First-principles data

crystal	case	method	ground-state q_Bader(N) [e]
baddeleyite-type HfO2	N–Ti defect pair (N(O)–Ti(Hf)), charge +3, on the O site with 3 Hf at 2.04 to 2.14 Å, atom: N with 2 O at 1.44 to 1.46 Å, 1 Ti at 1.99 Å and 2 Hf at 2.47 to 2.81 Å, part of the defect	DFT (r2SCAN)	-0.18